Task: estimate the optB88-vdW result for Au2CdSiTe4 (I-42m).
Answer: mean atomic volume 32 Å^3/atom